formula	system	functional	remark	out-of-plane IR intensity per cell [km/mol]
α-cristobalite SiO2(101) surface with 4.9 single silanol groups per nm²	band of the O-H stretch of weakly hydrogen-bonded OH bonded to Si (one mode per cell) at the reacting site before the step Y-O-H* + HfCl4 → Y-O-HfCl3* + HCl (earlier: YCp3 binds at O-H and loses Cp as CpH, then H2O replaces the grafted group's Cp with OH, releasing CpH (twice)), 1.6 nm² cell	r²SCAN+rVV10	not checked against measurements; one OH had gained or lost an atom beforehand, which the equation doesn't show; noisy force constants	14